DFT results

| Compound | Method | Remark | Result |
|---|---|---|---|
| gas-phase reaction CdMe2 + H2O → CdMe(OH) + CH4 | ωB97M-V//PBE0-D3(BJ) | not checked against measurements; the barrier from the reactants' complex may be much higher | one-step activation enthalpy at 298 K relative to the separated reactants 84.3 kJ/mol; single-step activation free energy from separated reactants at 298 K and 1 bar 118 kJ/mol; single-step activation free energy from separated reactants at 500 K and 1 bar 142 kJ/mol; single-step activation free energy from separated reactants at 700 K and 1 bar 165 kJ/mol |
| gas-phase reaction of PtCl₂(CO) with NH₃ giving the oxidative-addition product PtH(NH₂)Cl₂(CO) | r²SCAN-D4//ωB97X-D3(BJ) | the same calculation in ωB97M-V missed its lab check on activation energies | enthalpy of the singlet transition state relative to the separated reactants at 298 K 25.5 kJ/mol |
| gas-phase reaction Sn(NEtMe)4 + NH3 → Sn(NH2)(NEtMe)3 + HNEtMe | ωB97M-V//PBE0-D3(BJ) | not checked against measurements; the barrier from the reactants' complex may be much higher | one-step activation enthalpy at 298 K relative to the separated reactants 38.7 kJ/mol; single-step activation free energy from separated reactants at 298 K and 1 bar 90 kJ/mol; single-step activation free energy from separated reactants at 500 K and 1 bar 124 kJ/mol; single-step activation free energy from separated reactants at 700 K and 1 bar 157 kJ/mol |
| gas-phase reaction MgEt2 + H2O → MgEt(OH) + C2H6 | CCSD(T)//PBE0-D3(BJ) | not checked against measurements; the reactants first form a complex; the barrier from the reactants' complex may be much higher | one-step activation enthalpy at 298 K relative to the separated reactants -36.3 kJ/mol |